cubic RuCoGaGe (F-43m, no. 216) by HSE12s => density of states within about 0.2 eV of the Fermi energy 0.176 states/eV per atom, ⟨vF⟩ 2.798 10⁵ m/s
tetragonal AgCu5 (P4/mmm, no. 123), +1.5% uniaxial strain along [110] by DFT (r2SCAN) => density of states within about 0.2 eV of the Fermi energy 0.290 states/eV per atom, strain energy 0.871 meV atom⁻¹, uniaxial normal stress (compression negative) 1.006 GPa
ScCu2Zn (Fm-3m), on the lattice of ScAu2Zn by DFT (r2SCAN) => density of states within about 0.2 eV of the Fermi energy 0.649 states/eV per atom, ⟨vF⟩ 5.091 10⁵ m/s, orientationally averaged unscreened plasma frequency 5.427 eV, direction-averaged ρλ 9.766 10⁻¹⁶ Ω m²
tetragonal Mg3Zr (P4/mmm, no. 123) by r2SCAN-L => density of states within about 0.2 eV of the Fermi energy 0.617 states/eV per atom, ⟨vF⟩ 4.868 10⁵ m/s